First-principles data

NaPr2(SO4)2F3 (C2/c)
functional: r2SCAN
volume: 12.6 Å3/atom

cubic Cu4AgAu (F-43m, #216)
functional: r2SCAN
bare Drude plasma energy: 6.78 eV
plasmonic FOM (−Re ε/Im ε) at 633 nm: 0.57
percentage of solar radiation absorbed by an opaque slab: 26 %
light transmittance τv of a 10 nm layer: 26 %
interband ε2 averaged over 800–2500 nm: 39

ErZnSn2 (P4/nmm)
functional: r2SCAN
R at λ = 450 nm: 60 %
R at λ = 550 nm: 56 %
R at λ = 633 nm: 54 %
R at λ = 650 nm: 54 %

cubic Sc6Al2O (Fm-3m, #225)
functional: r2SCAN
remark: metallic, and in good metals electrons carry most of the heat
electronic thermal conductivity LσT at 300 K (Wiedemann–Franz): 12 W/m·K
K/μ: 1.92
longitudinal elastic wave velocity (vl): 6.59 km/s
transverse sound velocity: 3.65 km/s
Debye velocity: 4.07 km/s
Debye temperature: 453 K
minimum phonon thermal conductivity: 1.1 W/m·K

cubic Ra2PdAmO6 (Fm-3m, #225)
functional: r2SCAN
net spin moment: 0.50 Bohr magnetons per atom

rhombohedral Pt6Ga8Si (R-3, #148)
functional: r2SCAN
elastic modulus c11: 205 GPa
elastic modulus c12: 125 GPa
elastic modulus c13: 130 GPa
elastic modulus c33: 218 GPa
elastic modulus c44: 55.3 GPa
elastic modulus c14: 0.1 GPa

monoclinic Na2LiUS4 (P2/m, #10)
functional: r2SCAN
E_f: -1.58 eV atom⁻¹

monoclinic Fr3UF7 (Cm, #8)
functional: r2SCAN+U
nearest-neighbour U–F distance: 2.20 Å
nearest-neighbour Fr–F distance: 2.95 Å

In2Ga7Sn (Cmmm)
functional: r2SCAN
4p-projected electron count per Ga site in the occupied bands: 1.9
occupied Ga 4p band center relative to the Fermi level: -3.97 eV
5s-projected electron count per Sn site in the occupied bands: 1.4
occupied Sn 5s band center relative to the Fermi level: -6.62 eV
5p-projected electron count per Sn site in the occupied bands: 2.3
occupied Sn 5p band center relative to the Fermi level: -3.49 eV

monoclinic ZnV3O8 (P21/m, #11)
functional: r2SCAN+U
ρ: 3.78 g/cm^3

hexagonal Y3Pt2Sn3 (P-62m, #189)
functional: r2SCAN
nearest-neighbour Pt–Sn distance: 2.91 Å
nearest-neighbour Y–Pt distance: 2.98 Å

orthorhombic HfSnS3 (Pnma, #62)
functional: r2SCAN+rVV10
hole effective mass along a: 0.52 m_e
m*h,b: 0.80 m_e
hole eff. mass (c direction): 1.2 m_e